First-principles data

SG4 predicts that WAl$_2$ in P6$_4$22 (2 GPa) has a mean density of states in a window of roughly ±0.2 eV centred on E$_F$ of 0.728 states/eV per atom. rev-vdW-DF2 gives ReSSe in R3m a mean density of states in a window of roughly ±0.2 eV centred on E$_F$ of 0.754 states/eV per atom and an average Fermi velocity of 3.227 10⁵ m/s.